Computed values

According to PET-MAD-S 1.6 (machine-learned potential), Cd₄SSeTe₂ [P3m1] has a frequency of the lowest Γ-point optical mode (negative values denote imaginary frequencies) of 24.58 1/cm, a direction-averaged lattice contribution to the thermal conductivity at room temperature of 3.087 W/(m K), an in-plane (⊥ c) lattice thermal conductivity at room temperature of 3.277 W/(m K), a c-axis phonon thermal conductivity κph at room temperature of 2.706 W/(m K) and a direction-averaged lattice contribution to the thermal conductivity at room temperature with every element isotopically pure of 3.129 W/(m K).

At the r²SCAN level, SnCuY [P6₃mc] (at the lattice parameters of ZrCuSn) shows a frequency of the lowest Γ-point optical mode (negative values denote imaginary frequencies) of 123.4 1/cm.

At the GGA-PBEsol level, RbGaC2O6 [R-3] shows a frequency of the lowest Γ-point optical mode (negative values denote imaginary frequencies) of 79.49 1/cm, a one-third of the trace of the high-frequency dielectric tensor of 2.793, an isotropically averaged refractive index n(λ → ∞) of 1.671 and a Δn (ne − no) of -0.222.

At the SevenNet-l3i5 (machine-learned potential) level, Sr2CuS3 [Immm] shows a frequency of the lowest Γ-point optical mode (negative values denote imaginary frequencies) of 67.65 1/cm.